Within transition-state theory on r²SCAN+rVV10, the reaction HfCpCl3 → C5H4Cl3Hf* + H* (by C-H scission; HfCpCl3 = trichloro(cyclopentadienyl)hafnium) at a full inhibitor layer of acetic acid (bound by AcOH → C2H3O2* + ½ H2; 7.4 per nm²) on bare tungsten(110) (1.48 nm² cell, gas at 10 Pa) (remark: not checked against measurements; from a constrained structure, not a true saddle; the inhibitors move aside, over an unknown barrier; with estimated vibrations) is found to have a lg(A/s⁻¹) for the forward reaction of the adsorbed reactant, T = 250 °C of 12.2 and a log k (base 10, k in s⁻¹) for the surface reaction from the adsorbed state at 250 °C of -38.5.
The reaction MoOCl3* + H2 → MoHCl3(OH)* on amorphous SiO2 surface of 4.1 OH/nm² carrying the O-MoOCl3* product of the MoOCl4 step O-H* + MoOCl4 → O-MoOCl3* + HCl (1.45 nm² cell, gas at 10 Pa) was studied in transition-state theory on r²SCAN+rVV10 (remark: not checked against measurements; one patch of a glass that a learned potential made; the slab has a lower form; with estimated vibrations), where its lg(A/s⁻¹) for the forward reaction of the adsorbed reactant, T = 250 °C equals 9.0 and its log k (base 10, k in s⁻¹) for the surface reaction from the adsorbed state at 250 °C equals -11.4.
The reaction [C2F3O2]* + MoO2Cl2 → Cl* + [C2F3O2]MoO2Cl at a full inhibitor layer of CF3COOH (bound by CF3COOH + NH2* → C2O2F3* + NH3; 3.4 per nm²), less one molecule per cell, on amorphous Si3N4 with 4.3×10¹⁴ cm⁻² NH2 and 4.3×10¹⁴ cm⁻² NH (1.16 nm² cell, gas at 10 Pa) was studied in transition-state theory on r²SCAN+rVV10 (remark: not checked against measurements; its edge-sharing tetrahedra may be unusually reactive; one patch of a glass that a learned potential made; the slab has a lower form; with estimated vibrations), where its lg(A/s⁻¹) for the forward reaction of the adsorbed reactant, T = 400 °C equals 13.2 and its log k (base 10, k in s⁻¹) for the surface reaction from the adsorbed state at 400 °C equals -2.1.
Within transition-state theory on r²SCAN+rVV10, the reaction [C5H14NSi]* + Hf(OtBu)4 → OtBu* + [C5H14NSi]Hf(OtBu)3* (Hf(OtBu)4 = tetrakis(tert-butoxo)hafnium) at a full inhibitor layer of (dimethylamino)trimethylsilane (bound by SiMe3(NMe2) → SiC5H14N* + ½ H2; 1.9 per nm²), less one molecule per cell, on bare ruthenium(0001) (1.57 nm² cell, gas at 10 Pa) (remark: not checked against measurements; from a constrained structure, not a true saddle; with estimated vibrations) is found to have a lg(A/s⁻¹) for the forward reaction of the adsorbed reactant, T = 250 °C of 11.8 and a log k (base 10, k in s⁻¹) for the surface reaction from the adsorbed state at 250 °C of -13.3.